Relaxed structures from a DFT study of Ni on In's site at the P core of the Lomer edge dislocation in InP (F-43m)

They can include metastable forms and reference structures, such as a clean host or a free molecule. Learned potentials proposed many of the starting structures, and made any amorphous part.

The defect in the dipole's cell (In279NiP280, net moment 3 μB), relaxed in r2SCAN:
560
Lattice="20.6708 -20.9767 -2.0937 20.6722 20.9767 2.0832 0 0 16.707" pbc="T T T"
In 20.707 -18.761 -0.006
P 22.867 -17.254 -0.006
P 18.727 -17.215 -0.005
In 21.264 -12.773 -0.005
In 25.404 -12.791 -0.006
In 17.209 -12.657 -0.004
In 13.131 -12.462 -0.004
P 23.347 -11.26 -0.006
P 27.556 -11.331 -0.005
P 19.28 -11.204 -0.004
P 11.022 -11.106 -0.004
P 15.231 -11.109 -0.004
In 8.941 -6.94 -0.009
In 13.103 -6.94 -0.01
In 17.19 -6.835 -0.003
In 21.204 -6.74 -0.005
In 25.368 -6.724 -0.004
In 29.641 -6.572 0.026
In 33.747 -6.573 0.025
P 11.022 -5.572 -0.03
P 6.94 -5.434 -0.004
P 15.105 -5.435 -0.005
P 19.121 -5.227 -0.005
P 23.234 -5.223 -0.005
P 27.416 -5.167 0.001
P 35.971 -5.167 0
In 9.655 -1.196 -0.041
In 12.39 -1.197 -0.041
In 1.566 -0.763 -0.002
In 5.721 -0.838 -0.009
In 16.323 -0.838 -0.012
In 20.478 -0.762 -0.006
In 24.693 -0.733 -0.001
In 38.694 -0.734 -0.005
In 28.998 -0.721 0.052
In 34.388 -0.722 0.051
P 31.694 -4.93 0.212
P 9.102 -2.608 2.031
P 12.943 -2.609 2.031
P 20.24 -20.206 2.083
In 19.003 -15.75 2.082
In 23.129 -15.777 2.082
P 21.11 -14.25 2.083
P 25.286 -14.304 2.082
P 17.115 -14.09 2.084
In 19.296 -9.757 2.084
In 23.368 -9.755 2.082
In 27.56 -9.772 2.081
In 31.694 -9.774 2.08
In 11.022 -9.707 2.085
In 15.221 -9.708 2.085
P 8.921 -8.336 2.084
P 13.122 -8.337 2.083
P 17.266 -8.256 2.085
P 21.31 -8.219 2.083
P 25.449 -8.249 2.082
P 29.623 -8.183 2.081
In 11.022 -4.198 2.062
In 7.048 -4.023 2.088
In 14.998 -4.023 2.086
In 18.896 -3.764 2.083
In 23.017 -3.735 2.082
In 27.293 -3.632 2.081
In 36.094 -3.633 2.08
Ni 31.694 -3.459 2.081
P 5.265 -2.269 2.087
P 16.779 -2.269 2.084
P 20.872 -2.217 2.083
P 25.041 -2.207 2.082
P 29.477 -2.24 2.081
P 33.91 -2.241 2.08
P 38.346 -2.207 2.079
In 8.527 2.026 2.073
In 13.517 2.025 2.072
In 4.22 2.193 2.082
In 17.824 2.193 2.078
In 22.009 2.216 2.082
In 26.105 2.233 2.082
In 37.282 2.233 2.079
In 29.917 2.735 2.081
In 33.47 2.735 2.08
P 11.022 3.234 2.08
P 6.475 3.615 2.091
P 15.569 3.615 2.088
P 19.848 3.723 2.084
P 23.988 3.761 2.083
P 27.811 4.058 2.081
P 35.576 4.058 2.08
P 31.694 4.452 2.08
In 8.949 8.035 2.086
In 13.096 8.035 2.085
In 17.312 8.186 2.084
In 21.452 8.203 2.083
In 25.507 8.32 2.082
In 29.585 8.515 2.081
P 11.023 9.629 2.087
P 15.159 9.645 2.087
P 19.369 9.717 2.085
P 23.436 9.773 2.083
P 27.485 9.868 2.081
In 25.527 14.142 2.083
In 21.513 14.237 2.084
In 17.349 14.252 2.087
P 23.595 15.749 2.083
P 19.482 15.754 2.085
P 31.694 -4.929 3.949
In 29.64 -6.573 4.135
In 33.747 -6.573 4.135
In 28.998 -0.721 4.11
In 34.39 -0.721 4.108
In 20.706 -18.761 4.171
P 22.866 -17.254 4.17
P 18.724 -17.217 4.169
In 21.264 -12.774 4.171
In 25.404 -12.791 4.17
In 17.209 -12.657 4.172
In 13.131 -12.464 4.172
P 23.346 -11.26 4.17
P 27.556 -11.331 4.168
P 19.279 -11.205 4.172
P 11.022 -11.107 4.174
P 15.23 -11.11 4.173
In 8.945 -6.941 4.175
In 13.098 -6.941 4.174
In 17.19 -6.836 4.173
In 21.203 -6.74 4.171
In 25.367 -6.724 4.168
P 11.022 -5.559 4.174
P 6.942 -5.436 4.175
P 15.102 -5.436 4.174
P 19.12 -5.227 4.172
P 23.233 -5.223 4.17
P 27.415 -5.167 4.161
P 35.972 -5.167 4.16
In 9.539 -1.367 4.175
In 12.507 -1.367 4.174
In 1.575 -0.764 4.176
In 5.731 -0.834 4.175
In 16.313 -0.835 4.173
In 20.47 -0.764 4.171
In 24.689 -0.733 4.165
In 38.698 -0.733 4.161
P 7.999 0.615 4.175
P 14.046 0.615 4.173
P 3.769 0.75 4.176
P 18.275 0.75 4.172
P 22.475 0.771 4.171
P 26.717 0.809 4.161
P 36.671 0.809 4.157
P 30.575 1.343 4.161
P 32.812 1.343 4.161
In 11.022 4.833 4.174
In 6.663 5.119 4.175
In 15.382 5.119 4.173
In 19.587 5.2 4.172
In 23.713 5.226 4.17
In 27.698 5.492 4.167
In 35.69 5.492 4.166
In 31.694 5.807 4.166
P 8.922 6.463 4.175
P 13.122 6.463 4.174
P 17.429 6.672 4.173
P 21.606 6.726 4.171
P 25.6 6.887 4.17
P 29.591 7.123 4.168
P 33.797 7.123 4.167
In 15.156 11.204 4.173
In 19.349 11.222 4.172
In 23.42 11.22 4.171
In 27.495 11.268 4.17
P 17.267 12.727 4.173
P 25.45 12.721 4.171
P 13.094 12.793 4.174
P 21.406 12.757 4.171
In 19.699 17.241 4.172
In 23.82 17.213 4.171
P 21.844 18.76 4.171
In 27.564 -9.765 6.247
P 29.631 -8.165 6.228
In 27.266 -3.661 6.248
In 36.121 -3.662 6.246
In 31.694 -3.541 6.157
P 29.368 -2.125 6.247
P 34.019 -2.125 6.246
In 26.111 2.232 6.246
In 37.277 2.232 6.242
In 29.917 2.732 6.243
In 33.47 2.732 6.243
P 31.694 4.449 6.25
P 20.232 -20.205 6.26
In 19.001 -15.752 6.257
In 23.128 -15.777 6.259
P 21.108 -14.251 6.259
P 25.286 -14.305 6.257
P 17.115 -14.09 6.26
In 19.296 -9.758 6.26
In 23.368 -9.755 6.258
In 31.693 -9.772 6.251
In 11.022 -9.709 6.264
In 15.22 -9.71 6.262
P 8.921 -8.337 6.265
P 13.122 -8.338 6.264
P 17.266 -8.258 6.261
P 21.311 -8.22 6.259
P 25.45 -8.247 6.256
In 11.022 -4.199 6.287
In 7.048 -4.021 6.262
In 14.996 -4.022 6.261
In 18.896 -3.764 6.26
In 23.015 -3.736 6.257
P 9.103 -2.607 6.318
P 12.941 -2.607 6.318
P 5.264 -2.269 6.263
P 16.779 -2.269 6.261
P 20.872 -2.217 6.26
P 25.041 -2.204 6.256
P 38.345 -2.205 6.253
In 8.527 2.026 6.277
In 13.518 2.025 6.275
In 4.22 2.193 6.269
In 17.825 2.193 6.265
In 22.009 2.216 6.259
P 11.022 3.234 6.268
P 6.474 3.615 6.26
P 15.57 3.615 6.258
P 19.849 3.723 6.26
P 23.991 3.759 6.257
P 27.814 4.058 6.254
P 35.573 4.058 6.253
In 8.949 8.035 6.263
In 13.096 8.035 6.262
In 17.312 8.186 6.261
In 21.452 8.203 6.259
In 25.507 8.319 6.258
In 29.585 8.513 6.257
P 11.023 9.629 6.261
P 15.16 9.645 6.26
P 19.37 9.716 6.26
P 23.436 9.772 6.259
P 27.486 9.867 6.258
In 25.526 14.141 6.259
In 21.513 14.236 6.26
In 17.349 14.252 6.259
P 23.596 15.75 6.259
P 19.483 15.754 6.26
In 20.704 -18.761 8.349
P 22.862 -17.252 8.348
P 18.727 -17.214 8.348
In 21.263 -12.775 8.347
In 25.405 -12.789 8.343
In 17.208 -12.659 8.349
P 23.346 -11.26 8.346
P 27.558 -11.324 8.339
P 19.278 -11.205 8.348
In 17.189 -6.835 8.348
In 21.203 -6.741 8.347
In 25.361 -6.729 8.345
In 29.591 -6.639 8.335
In 33.796 -6.64 8.334
P 19.121 -5.228 8.348
P 23.233 -5.222 8.346
P 27.415 -5.17 8.343
P 35.972 -5.17 8.342
P 31.694 -5.046 8.312
In 20.477 -0.763 8.35
In 24.688 -0.737 8.345
In 28.974 -0.663 8.334
In 34.413 -0.663 8.333
In 38.699 -0.737 8.341
P 22.482 0.771 8.348
P 26.704 0.823 8.345
P 36.684 0.823 8.341
P 30.577 1.367 8.344
P 32.81 1.367 8.343
In 15.383 5.115 8.348
In 19.588 5.2 8.349
In 23.714 5.225 8.345
In 27.698 5.491 8.343
In 35.689 5.491 8.341
In 31.694 5.803 8.339
P 17.43 6.672 8.348
P 21.607 6.725 8.347
P 25.601 6.886 8.345
P 29.592 7.121 8.344
P 33.796 7.121 8.343
In 15.152 11.211 8.339
In 19.348 11.221 8.348
In 23.42 11.219 8.347
In 27.495 11.267 8.347
P 17.266 12.729 8.347
P 25.45 12.719 8.347
P 13.085 12.811 8.322
P 21.405 12.757 8.348
In 19.701 17.241 8.346
In 23.82 17.212 8.348
P 21.844 18.76 8.348
In 13.13 -12.467 8.351
P 11.022 -11.109 8.352
P 15.229 -11.112 8.35
In 8.94 -6.941 8.358
In 13.103 -6.941 8.357
P 11.021 -5.573 8.378
P 6.939 -5.434 8.353
P 15.105 -5.435 8.351
In 9.654 -1.196 8.39
In 12.388 -1.196 8.391
In 1.567 -0.763 8.354
In 5.719 -0.839 8.359
In 16.324 -0.838 8.357
P 7.932 0.629 8.356
P 14.111 0.63 8.354
P 3.755 0.745 8.354
P 18.288 0.745 8.35
In 11.022 4.834 8.36
In 6.662 5.116 8.351
P 8.921 6.463 8.351
P 13.123 6.463 8.351
P 20.232 -20.206 10.437
In 19.002 -15.752 10.439
In 23.128 -15.774 10.436
P 25.285 -14.297 10.435
P 21.108 -14.249 10.437
P 17.115 -14.09 10.438
In 19.296 -9.758 10.436
In 23.367 -9.757 10.435
In 27.555 -9.78 10.434
In 31.693 -9.787 10.434
In 11.022 -9.706 10.44
In 15.223 -9.711 10.439
P 8.918 -8.34 10.445
P 13.125 -8.34 10.444
P 17.267 -8.257 10.436
P 21.311 -8.22 10.436
P 25.449 -8.249 10.435
P 29.623 -8.187 10.434
In 11.022 -4.135 10.446
In 7.056 -4.016 10.443
In 14.988 -4.016 10.442
In 18.902 -3.765 10.438
In 23.019 -3.737 10.436
In 27.265 -3.663 10.435
In 36.122 -3.664 10.433
In 31.694 -3.517 10.434
P 9.073 -2.585 10.446
P 12.971 -2.586 10.445
P 5.254 -2.277 10.442
P 16.79 -2.277 10.44
P 20.879 -2.218 10.437
P 25.046 -2.205 10.436
P 38.341 -2.205 10.432
P 29.365 -2.118 10.434
P 34.022 -2.118 10.433
In 8.507 2.028 10.446
In 13.537 2.028 10.445
In 4.213 2.192 10.444
In 17.831 2.192 10.439
In 22.011 2.215 10.437
In 26.106 2.24 10.436
In 37.282 2.24 10.432
In 29.918 2.744 10.434
In 33.469 2.744 10.434
P 11.022 3.226 10.441
P 6.462 3.624 10.441
P 15.582 3.623 10.439
P 19.853 3.725 10.438
P 23.989 3.763 10.436
P 27.812 4.063 10.435
P 35.575 4.062 10.433
P 31.694 4.46 10.434
In 8.947 8.036 10.438
In 13.098 8.036 10.438
In 17.311 8.188 10.434
In 21.453 8.202 10.436
In 25.508 8.318 10.435
In 29.586 8.509 10.435
P 11.022 9.631 10.434
P 15.158 9.652 10.431
P 19.37 9.716 10.436
P 23.437 9.772 10.435
P 27.487 9.865 10.435
In 25.527 14.142 10.434
In 17.355 14.248 10.436
In 21.513 14.236 10.436
P 23.595 15.749 10.436
P 19.483 15.755 10.436
In 20.703 -18.76 12.526
P 22.862 -17.252 12.524
P 18.722 -17.217 12.528
In 21.264 -12.773 12.525
In 25.406 -12.788 12.527
In 17.211 -12.659 12.527
In 13.131 -12.463 12.528
P 23.347 -11.259 12.525
P 27.558 -11.324 12.53
P 19.28 -11.203 12.526
P 11.022 -11.107 12.528
P 15.233 -11.112 12.527
In 8.947 -6.927 12.528
In 13.096 -6.928 12.527
In 17.191 -6.836 12.526
In 21.204 -6.741 12.525
In 25.362 -6.729 12.525
In 29.591 -6.64 12.533
In 33.796 -6.64 12.532
P 11.022 -5.549 12.527
P 6.934 -5.437 12.528
P 15.109 -5.438 12.527
P 19.124 -5.23 12.525
P 23.235 -5.223 12.525
P 27.416 -5.17 12.526
P 35.971 -5.17 12.524
In 9.653 -1.217 12.526
In 12.393 -1.219 12.526
In 1.566 -0.764 12.53
In 5.723 -0.838 12.529
In 16.321 -0.838 12.526
In 20.478 -0.763 12.526
In 24.689 -0.737 12.527
In 28.975 -0.663 12.535
In 34.413 -0.663 12.533
In 38.698 -0.737 12.523
P 7.938 0.624 12.528
P 14.105 0.623 12.526
P 3.755 0.743 12.53
P 18.289 0.743 12.526
P 22.483 0.771 12.525
P 26.704 0.823 12.526
P 36.683 0.823 12.523
P 30.577 1.367 12.525
P 32.81 1.367 12.524
In 11.022 4.83 12.527
In 6.658 5.123 12.529
In 15.386 5.122 12.527
In 19.587 5.203 12.526
In 23.714 5.225 12.527
In 27.698 5.491 12.527
In 35.69 5.491 12.525
In 31.694 5.803 12.529
P 8.922 6.465 12.528
P 13.123 6.465 12.527
P 17.431 6.68 12.526
P 21.608 6.727 12.525
P 25.6 6.887 12.524
P 29.591 7.121 12.525
P 33.796 7.121 12.524
In 15.161 11.197 12.526
In 19.349 11.22 12.525
In 23.419 11.219 12.523
In 27.493 11.266 12.525
P 17.267 12.727 12.526
P 25.449 12.72 12.522
P 13.093 12.789 12.527
P 21.404 12.757 12.524
In 19.698 17.239 12.526
In 23.814 17.212 12.525
P 21.836 18.758 12.525
P 31.694 -5.046 12.555
P 20.232 -20.205 14.613
In 19.003 -15.751 14.615
In 23.128 -15.776 14.613
P 25.286 -14.305 14.614
P 21.11 -14.249 14.614
P 17.116 -14.09 14.616
In 19.297 -9.757 14.615
In 23.369 -9.755 14.614
In 27.565 -9.765 14.622
In 31.693 -9.772 14.616
In 11.022 -9.704 14.615
In 15.223 -9.709 14.613
P 8.918 -8.339 14.611
P 13.125 -8.339 14.61
P 17.268 -8.256 14.616
P 21.312 -8.219 14.614
P 25.451 -8.247 14.614
P 29.631 -8.165 14.64
In 11.022 -4.134 14.608
In 7.057 -4.015 14.613
In 14.988 -4.016 14.612
In 18.901 -3.765 14.613
In 23.019 -3.736 14.615
In 27.268 -3.661 14.621
In 36.119 -3.662 14.619
P 9.074 -2.583 14.608
P 12.97 -2.584 14.609
P 5.255 -2.276 14.615
P 16.789 -2.276 14.612
P 20.879 -2.219 14.614
P 25.045 -2.205 14.615
P 38.342 -2.205 14.611
P 29.369 -2.125 14.622
P 34.018 -2.125 14.62
In 8.507 2.027 14.61
In 13.537 2.027 14.609
In 4.213 2.192 14.616
In 17.831 2.192 14.612
In 22.012 2.216 14.614
In 26.112 2.232 14.625
In 37.276 2.232 14.622
In 29.917 2.732 14.625
In 33.47 2.732 14.625
P 11.022 3.226 14.614
P 6.462 3.623 14.616
P 15.582 3.623 14.614
P 19.853 3.725 14.613
P 23.993 3.76 14.615
P 27.814 4.058 14.615
P 35.573 4.058 14.613
P 31.694 4.449 14.618
In 8.947 8.036 14.617
In 13.098 8.036 14.616
In 17.31 8.188 14.618
In 21.452 8.204 14.614
In 25.504 8.318 14.613
In 29.585 8.514 14.612
P 11.022 9.631 14.621
P 15.157 9.652 14.622
P 19.369 9.717 14.615
P 23.436 9.774 14.613
P 27.483 9.864 14.612
In 25.525 14.141 14.612
In 17.354 14.247 14.616
In 21.511 14.235 14.613
P 23.592 15.747 14.613
P 19.481 15.754 14.615
In 31.694 -3.541 14.711
P 7.933 0.63 16.701
P 14.111 0.63 16.699
P 3.756 0.745 16.705
P 18.288 0.745 16.701
P 22.482 0.771 16.701
P 26.72 0.81 16.711
P 36.667 0.81 16.708
P 30.575 1.343 16.707
P 32.812 1.343 16.706
In 11.022 4.834 16.695
In 6.662 5.116 16.707
In 15.383 5.115 16.704
In 19.588 5.2 16.702
In 23.712 5.226 16.702
In 27.698 5.492 16.702
In 35.69 5.492 16.701
In 31.694 5.807 16.702
P 8.921 6.463 16.704
P 13.123 6.462 16.703
P 17.429 6.672 16.705
P 21.606 6.727 16.702
P 25.599 6.887 16.701
P 29.59 7.123 16.7
P 33.797 7.123 16.699
In 15.152 11.211 16.714
In 19.347 11.221 16.704
In 23.419 11.22 16.702
In 27.493 11.268 16.698
P 17.265 12.729 16.705
P 25.448 12.721 16.701
P 13.085 12.812 16.733
P 21.404 12.757 16.702
In 19.697 17.24 16.704
In 23.815 17.212 16.7
P 21.837 18.758 16.701
